Formula & Space group & System & Functional & Remark & Result & experiment \\
\hline
Fe3O4 & Cmcm & at 15 GPa & PBEsol & not the ground state & magnetic moment 1.19 μB/atom & Fe3O4 (magnetite) at ambient pressure: saturation moment per atom = 0.586 μB (saturation moment per formula unit, 0 K) \\
Rb$_{2}$AuNiF$_{6}$ & Fm-3m & - & WC & - & density of states within about 0.2 eV of the Fermi level 0.129 states/eV per atom; spin polarisation near the Fermi level 99.46 %; largest spin moment on one atom 1.151 μB & - \\
Ba$_{4}$Ni & Fdd2 & - & r²SCAN & - & lattice constant a 14.90 Å; lattice constant b 15.24 Å; lattice constant c 9.129 Å; density 3.895 g/cm³; mean distance to the nearest neighbour 3.065 Å; longest distance from Ni to its first shell of neighbours 3.156 Å & - \\
C$_{2}$H$_{6}$N$_{4}$Se$_{2}$ & P2$_{1}$/c & +1% biaxial strain in the (001) plane & HSE06+D3(BJ) & - & calculated band gap 2.11 eV & - \\
Zr$_{3}$Ga$_{2}$ & P4/mbm & - & r2SCAN+SOC & - & formation energy -0.62 eV/atom & - \\
Li2HgGeS2Se2 & Fmm2 & on the lattice of Li2HgSiS2Se2 & GW (G0W0 from r2SCAN) & - & calculated smallest direct gap 2.622 eV & - \\
Ga$_{7}$P$_{2}$Bi$_{2}$Sb$_{3}$ & R3m & - & r²SCAN & - & volume 27.2 Å³/atom & - \\
Pr2MnIr2 & C2/m & - & PET-OMat-S (machine-learned potential) & - & shear modulus (Hill average) 26.22 GPa; Young's modulus (Hill average) 72.14 GPa; highest zone-centre vibration of the computed cell 236.9 cm⁻¹; Poisson's ratio (Hill average) 0.376; longitudinal speed of sound in a polycrystal 3.471 km/s; transverse speed of sound in a polycrystal 1.549 km/s & - \\
CuAg & P2$_{1}$/m & - & r²SCAN & - & bulk modulus 125 GPa & - \\
Fe$_{7}$Cu & Fm-3m & - & OFR2 & - & magnetic moment 2.27 μB/atom & - \\
ordered TiSi$_{0.5}$Ge$_{1.5}$ & C2 & - & LAK & - & density of states within about 0.2 eV of the Fermi level 0.328 states/eV per atom & - \\
HgInAs & C2/m & - & MACE-MPA-0 (machine-learned potential) & doubtful & volume 25.8 Å³/atom & - \\
BiSbSe$_{4}$ & C2/m & - & HSE06+D3(BJ) & - & calculated band gap 0.00 eV & - \\
Co$_{3}$Al$_{2}$ & P4/mmm & +0.5% biaxial strain in the (001) plane & MEAM (force field) & - & volume 11.6 Å³/atom & - \\
Ti$_{4}$PtS$_{10}$ & C2/m & +1% biaxial strain in the (001) plane & r2SCAN+rVV10 & - & volume 19.5 Å³/atom & - \\
Mo$_{2}$Ga$_{2}$C & P6$_{3}$/mmc & -0.8% uniaxial strain along [0001] & SevenNet-l3i5 (machine-learned potential) & - & energy relative to the unstrained cell 0.539 meV/atom; uniaxial stress, positive in tension -1.458 GPa & - \\